{"compound": "an isolated pair of neutral Ni and Ag atoms", "system": "lowest electronic state found, spin-unrestricted", "method": "scalar-relativistic Hartree-Fock", "remark": "unlike r2SCAN's", "excess of α over β electrons at an interatomic distance of 2 Å": 3, "excess of α over β electrons at an interatomic distance of 2.2 Å": 3}